Calculated properties

We ran PET-MAD-S 1.6 (machine-learned potential) on Sr<sub>2</sub>TiNbO<sub>6</sub> (space group Fm-3m) (uniaxially strained by +1.5% along [110]) and found that its V/N is 12.7 Å^3/atom. When YScAl<sub>2</sub>N<sub>4</sub> (space group Pmm2) (uniaxially strained by -4.5% along [100]) is calculated with GW (G0W0 from PBE), the calculated band gap E<sub>g</sub> is 1.61 eV. We ran PET-OMat-S (machine-learned potential) on Mg<sub>5</sub>HgSTe<sub>5</sub> (space group Cm) and found that its ΔH<sub>f</sub> is -0.82 eV atom⁻¹. We ran DFT (r2SCAN) on CrVO4-type PVO<sub>4</sub> (-0.75% isotropic strain within the (001) plane) and found that its distance from oxygen to the furthest atom in its first coordination sphere is 1.557 Å and its ε<sub>⊥</sub> (normal to the (001) plane) is 0.686 %.